Calculated properties

Calculations on the point defect N_S in rhombohedral VCu3Te3S [R3m] (optimal growth conditions for forming the defect) with r2SCAN with HSE06 band edges yield a formation energy (charge 0, Fermi level at VBM) of 2.13 eV and a formation energy (charge -1, Fermi level at VBM) of 2.18 eV.
Calculations on the (10-11) surface of NiNb3Se6 [P6322] (ending in Se over Se, Nb, Se, Se, Nb, Se, Se, Nb, Se and Ni) with r2SCAN yield a work function Φ of 5.06 eV.
With r2SCAN, we obtain for a (101) slab of chalcopyrite AlAgSe2 (Se termination above Al, from the bulk band edges) an IP of 6.06 eV.
Calculations on orthorhombic GaTeCl [Pnnm] with r2SCAN+rVV10 yield an exfoliation energy of 15.5 meV/Å², a per-atom exfoliation energy of 62 meV atom⁻¹ and an ionisation energy I of the free-standing layer of 6.81 eV.
Calculations on the (101) surface of SrCu2(BO3)2 [I-42m] (ending in O over Cu, from the bulk band edges) with r2SCAN yield an IP of 5.19 eV.
Calculations on Ca/Ge site exchange in triclinic CaGe2O5 (charge: 0) with r2SCAN yield a formation energy of a close antisite pair of 4.72 eV.
Calculations on the (001) surface of CaBiCuS3 [P21/m] (ending in S over S and Bi) with r2SCAN yield an outward displacement of the outermost S atoms relative to the slab centre of 0.01 Å.
With HSE06, we obtain for a (100) slab of cubic Ga3InAs4 [P-43m] (a half-occupied layer of Ga termination above 2 As, from the bulk band edges) an IP of 5.00 eV.